DFT results

LiNi$_6$Si$_4$ (#187) by r²SCAN → net magnetization 0.00 μB/atom
Ga$_2$Te$_5$ (#87) by r²SCAN+rVV10 → shear modulus 21 GPa, modulus of elasticity in tension 49 GPa
NaNd(CO$_3$)$_2$ (#26) by HSE06 (remark: 4f levels left out) → theoretical smallest direct gap 6.75 eV, theoretical electronic band gap E$_g$ with SOC included 6.67 eV
Al$_2$WO$_6$ (#136), temperature: 300, grain: 20, mass of: W, mass: 96.0 by Boltzmann equation in the hybrid HSE06, with W's mass set to 96 → average lattice thermal conductivity at 300 K for a grain size of 20 nm (BTE, HSE06, atomic mass of one element changed) 6.07 W/m·K
ScInF6 (#148) by r²SCAN → fully quasi-harmonic mean linear thermal expansivity at T = 300 K computed with r2SCAN 41.0 ×10⁻⁶ K⁻¹, percentage of the positive CTE contribution offset by negative-Grüneisen modes at 300 K (r2SCAN) 12 %, r²SCAN coefficient of thermal expansion along the direction of lowest expansion at 300 K -15.7 ×10⁻⁶ K⁻¹, maximum coefficient of linear thermal expansion in any direction at 300 K (r2SCAN) 66.1 ×10⁻⁶ K⁻¹
CaGaO(BO$_3$) (#37) by r²SCAN → bulk modulus K 88 GPa
Mg$_3$Fe$_2$O$_7$ (#36) by harmonic phonons in HSE06 (with PBEsol+U's Born charges) → average phonon frequency (HSE06) 382 1/cm, harmonic ZPVE at the HSE06 level 71.0 meV/atom, minimum phonon frequency over cell-doubling q-points from HSE06 (negative values denote imaginary frequencies) 69 1/cm, maximum phonon frequency (HSE06) 756 1/cm, 1D u$_{rms}$ (Mg, 0 K, HSE06) 0.053 Å, Mg mean force constant ⟨F⟩ from HSE06 146.7 N/m
Sc$_3$S$_4$ (#139) by r²SCAN with the coupling to phonons → r2SCAN electronic specific heat coefficient γ, including any spin-orbit correction 5.45 mJ/(mol K²)
chalcopyrite CuGaS$_2$, temperature: 300 by PET-OMat, anharmonic (SCPH), static frequency at 300 K, on a structure that the potential relaxed and DFT didn't → static frequency of the lowest-lying zone-centre optic mode at 300 K by SCPH with a machine-learning interatomic potential 72 1/cm
Ag$_2$ZnGa (#225) by r²SCAN → volumetric mass density 9.04 g/cm³, energy relative to competing phases 74 meV/atom, density of states at the Fermi level 0.19 per eV per atom
Mg3MoN4 (Pmn21) by r²SCAN → ε$_∞$ 4.88, lowest optical phonon frequency ω$_{opt}$(Γ) 150 1/cm, highest zone-centre vibrational frequency including the LO shift 882 1/cm, average frequency of the IR-active modes 429 1/cm
ScTi$_2$Al$_5$ (#123) by PBEsol → volumetric mass density 3.47 g/cm³, energy relative to competing phases 35 meV/atom, density of states at the Fermi level 0.74 per eV per atom
InO (#139) by r²SCAN → cell volume per atom 18.2 Å^3/atom
In$_3$SiO$_6$ (#148) by anisotropic Eliashberg theory in PBEsol → superconducting critical temperature T$_c$ (anisotropic Migdal–Eliashberg) 2.5 K
B20 RuSi by r²SCAN → LTC in the direction of easiest heat flow at 300 K from the phonon Boltzmann equation at the r2SCAN level 15.94 W/m·K, relative increase in r²SCAN κ$_{lat}$ at T = 300 K on removing phonon-isotope scattering 4.16 %
LaRuSi$_3$(110) (#107) by r²SCAN → E$_{surf}$ 1.36 J m⁻²